DFT results

amorphous In-Ga-Zn oxide (In:Ga:Zn = 2:3:1), In atom (neighbours O at 2.06, 2.17, 2.25 and 2.25 Å; nearest metal Zn at 2.94 Å; 3.85 Å from the defect) with the most spin in its sphere at an O vacancy with one H 6.0 Å away (charge 0; as H on metal; the missing O was bonded to 1 In and 2 Ga; the metals nearest to the vacant site are In at 2.0 Å, Zn at 2.2 Å, Ga at 2.5 Å, Ga at 3.0 Å and In at 3.1 Å) / HSE06 on r2SCAN geometries (remark: not checked against measurements; a learned potential made the glass; this method's Ga and In couplings were 30 to 70% too small in two measured radicals; the isotropic part lacks core polarization; this form is never the stable one in HSE06) / isotropic ¹¹⁵In hyperfine coupling: 4584 MHz / principal ¹¹⁵In hyperfine value (smallest in size): 4489 MHz / principal ¹¹⁵In hyperfine value (middle in size): 4490 MHz / principal ¹¹⁵In hyperfine value (largest in size): 4773 MHz
amorphous oxide with a metal composition of In:Ga:Zn = 3:1:1, In atom (neighbours O at 2.11, 2.16, 2.17, 2.17, 2.22 and 2.35 Å; nearest metal Zn at 2.95 Å; 3.39 Å from the defect) at an O vacancy with one H 2.4 Å away (charge 0; as H on metal; the missing O was bonded to 3 In and 1 Ga; the metals nearest to the vacant site are Ga at 1.6 Å, In at 2.3 Å, In at 2.5 Å, In at 3.6 Å and Ga at 3.8 Å) / DFT (r2SCAN) (remark: not checked against measurements; a learned potential made the glass; it may ionize in a larger cell; this method's Ga and In couplings were 30 to 70% too small in two measured radicals; the isotropic part lacks core polarization; this form is never the stable one in HSE06) / isotropic ¹¹⁵In hyperfine coupling: 114 MHz / principal ¹¹⁵In hyperfine value (smallest in size): 109 MHz / principal ¹¹⁵In hyperfine value (middle in size): 110 MHz / principal ¹¹⁵In hyperfine value (largest in size): 124 MHz
underdense amorphous InGaZnO$_{4}$ of density 4.75 g/cm³, In atom (neighbours O at 2.10, 2.11, 2.28, 2.29 and 2.32 Å; H at 1.90 Å; nearest metal In at 3.00 Å; 1.9 Å from the defect) at an O vacancy holding one H (charge 0; as H on metal; the missing O was bonded to 2 In and 1 Zn; nearest metals In at 1.6 Å, Zn at 2.4 Å, In at 2.4 Å, Ga at 3.0 Å and In at 3.7 Å) / LAK on r2SCAN geometries (remark: not checked against measurements; a learned potential made the glass; it may ionize in a larger cell; the isotropic part lacks core polarization; this form is never the stable one in HSE06) / isotropic ¹¹⁵In hyperfine coupling: 654 MHz / principal ¹¹⁵In hyperfine value (smallest in size): 629 MHz / principal ¹¹⁵In hyperfine value (middle in size): 631 MHz / principal ¹¹⁵In hyperfine value (largest in size): 703 MHz
amorphous oxide with a metal composition of In:Ga:Zn = 1:3:6, In atom (neighbours O at 2.05, 2.09, 2.10, 2.18 and 2.24 Å; nearest metal Zn at 2.98 Å; 3.6 Å from the defect) at an O vacancy holding one H (charge 0; as H on metal; the missing O was bonded to 3 In and 1 Zn; nearest metals Zn at 2.3 Å, In at 2.3 Å, In at 2.3 Å, In at 2.6 Å and In at 3.0 Å) / DFT (r2SCAN) (remark: not checked against measurements; a learned potential made the glass; it may ionize in a larger cell; this method's Ga and In couplings were 30 to 70% too small in two measured radicals; the isotropic part lacks core polarization; this form is never the stable one in HSE06) / isotropic ¹¹⁵In hyperfine coupling: 126 MHz / principal ¹¹⁵In hyperfine value (smallest in size): 124 MHz / principal ¹¹⁵In hyperfine value (middle in size): 124 MHz / principal ¹¹⁵In hyperfine value (largest in size): 128 MHz